Task: estimate the r²SCAN+rVV10 result for monoclinic Ca5ZnO6 [C2].
Answer: magnetic moment 0.00 Bohr magnetons per atom

Task: estimate the r²SCAN+rVV10 result for triclinic ordered Sb2Se2.25S0.75 [P-1].
Answer: shear modulus G 14 GPa and Young's modulus E 35 GPa